{"compound": "low-density amorphous InGaZnO₄ (5.53 g/cm³)", "system": "O atom (bonded to 2 In and 1 Ga; 3.63 Å from the defect) at interstitial H (charge +1; as a hydroxyl; nearest metals In at 2.7 Å, In at 2.8 Å, In at 3.0 Å, Ga at 3.2 Å and Ga at 3.3 Å)", "method": "HSE06 on r2SCAN geometries", "remark": "such values missed their lab check; a learned potential made the glass; includes a lasting rearrangement of the glass", "¹⁷O quadrupole coupling constant (C_Q) [MHz]": 5.26}
{"compound": "amorphous In-Ga-Zn oxide (In:Ga:Zn = 1:3:6)", "system": "H atom (neighbours Zn at 1.63 Å (which has 3 O), Zn at 1.79 Å (3 O); nearest O at 2.55 and 2.68 Å) at an O vacancy holding one H (charge -1; as H on metal; the missing O was bonded to 4 Zn; nearest metals Zn at 1.6 Å, Zn at 1.8 Å, Zn at 1.8 Å, Zn at 2.3 Å and Zn at 3.1 Å)", "method": "HSE06 on r2SCAN geometries", "remark": "such values missed their lab check, which had only other elements; a learned potential made the glass; metals trap two of the electrons, and in HSE06 such forms are almost never as stable as charge +1", "²H QCC (C_Q) [MHz]": 0.070, "EFG tensor asymmetry": 0.29}
{"compound": "rearranged form of hydroxylated tetragonal SrTiO3(001), SrO-ended, with OH that bridge two Sr and lattice OH, after replacing 5.0 OH per nm² by Cl", "system": "reaction OH(surface) + HCl(g) → Cl(surface) + H2O(g), 1.21 nm² cell", "method": "RPBE//r2SCAN+rVV10", "remark": "not checked against measurements; a rebuilt layer, which a real surface needn't reach", "mean energy of reaction for building up this coverage from zero [eV]": -0.85, "ΔE_r averaged over the coverage interval starting at 3.3 nm⁻² and ending at this coverage [eV]": -0.76}
{"compound": "amorphous Ga-Zn-O with Ga:Zn = 1:5", "system": "Ga atom (bonded to 4 O; 3.84 Å from the defect) at an O vacancy holding two H (charge 0; as two H on metals; the missing O was bonded to 1 Ga and 3 Zn; nearest metals Ga at 1.8 Å, Zn at 2.0 Å, Zn at 2.7 Å, Zn at 2.8 Å and Zn at 3.1 Å)", "method": "LAK on r2SCAN geometries", "remark": "such values missed their lab check; a learned potential made the glass", "⁷¹Ga quadrupole coupling constant (C_Q) [MHz]": 16.6}
{"compound": "step HCOOH* → HCOO* + H* on hfac-precovered Ru(0001) (1.3 hfac/nm²)", "system": "1.59 nm² cell, hfac: hexafluoroacetylacetonate", "method": "RPBE//rev-vdW-DF2", "remark": "not checked against measurements; an adsorbed state may be short-lived", "reaction energy relative to isolated adsorbed species, without coadsorbate interactions [eV]": -0.67}
{"compound": "the reaction SiH4* + Br* → SiH3* + HBr* on Si-terminated tetragonal MoSi2(112) precovered with 6.5 Br per nm²", "system": "1.24 nm² cell", "method": "harmonic transition-state theory on r2SCAN+rVV10//rev-vdW-DF2", "remark": "the same calculation in rev-vdW-DF2 missed its lab check on clean surfaces' barriers; the surface itself rearranges; the layer has a lower arrangement that the search missed; the layer rearranges into a higher form than its reference, and a lower one may exist", "lg(k_f/s⁻¹) at 200 °C, site-normalised, unit coverages": -10.5, "lg(k_f/s⁻¹) at 300 °C, site-normalised, unit coverages": -6.5, "lg(k_f/s⁻¹) at 400 °C, site-normalised, unit coverages": -3.7}
{"compound": "CH₂OH on CH₂CHCH₂-precovered Ir(111) (2.9 CH₂CHCH₂/nm²)", "system": "1.03 nm² cell", "method": "rev-vdW-DF2", "shortest C–Ir bond length between adsorbate and surface [angstrom]": 2.09, "shortest O–Ir bond length between adsorbate and surface [angstrom]": 2.28, "intramolecular C–H bond length of the adsorbed species [angstrom]": 1.10, "intramolecular C–O bond length of the adsorbed species [angstrom]": 1.49, "intramolecular O–H bond length of the adsorbed species [angstrom]": 0.98}
{"compound": "C_Si substitutional defect near the nitrided SiO₂/4H-SiC(112̄0) interface", "system": "2.3 Å into the 4H-SiC from interface 1", "method": "HSE", "remark": "one site in one model; one charge is only metastable; this method missed its lab check", "(+1/0) charge transition level above the VBM of 4H-SiC [eV]": -0.30, "(0/-1) charge transition level above the VBM of 4H-SiC [eV]": 3.45, "(0/-2) charge transition level above the VBM of 4H-SiC [eV]": 3.40, "(-1/-2) charge transition level above the VBM of 4H-SiC [eV]": 3.36}
{"compound": "(111) SrF₂", "system": "reaction Sr* + F* + CH3COOH(g) → Sr(CH3COO)* + HF(g) at a top Sr atom (originally bonded to 7 F), 1.29 nm² cell", "method": "rev-vdW-DF2//r2SCAN+rVV10", "remark": "not checked against measurements", "reaction energy for uptake of the ligand [eV]": 0.23}
{"compound": "ordered ZnSe₀.₂₅S₀.₇₅", "space_group": "P4̄3m, #215", "system": "tungsten in an interstitial position, an ordered alloy", "method": "HSE", "remark": "a lower state may be missing; spin-orbit coupling matters here, and is left out; less sure for a partly filled d or f shell; a charge may not be stable; the host's gap may be too narrow; this method missed its lab check", "charge-state transition level (+/0) referenced to the VBM [eV]": 2.72, "charge-state transition level (+/0) under the CBM [eV]": 0.31, "charge-state transition level (0/−) referenced to the VBM [eV]": 2.74, "charge-state transition level (0/−) under the CBM [eV]": 0.29}
{"compound": "step HCHO* → CH₂* + O* on hfac-precovered Rh(111) (1.3 hfac/nm²)", "system": "1.57 nm² cell, hfac: hexafluoroacetylacetonate", "method": "r2SCAN+rVV10//rev-vdW-DF2", "remark": "the same calculation in rev-vdW-DF2 missed its lab check on clean surfaces' barriers; any barrier to entering the layer is left out; the slab's lower magnetic state isn't used", "transition-state energy referenced to the vapor-phase reactant [eV]": -0.30}
{"compound": "zinc-blende GaAs", "space_group": "F-43m", "system": "As on Ga's site next to Zn on Ga's site, charge +1, atom: Ga with 4 As at 2.44 to 2.50 Å, 4.1 Å from the defect", "method": "r2SCAN ΔSCF", "remark": "such values missed their lab check, which had only other elements; one k-point can split like atoms by about 0.3 eV", "Ga 2p core-level shift relative to the perfect crystal [eV]": 0.35, "Ga 2p initial-state CLS vs. defect-free bulk [eV]": 0.36, "core-hole screening component of the gallium 2p XPS chemical shift vs. the defect-free crystal [eV]": -0.01}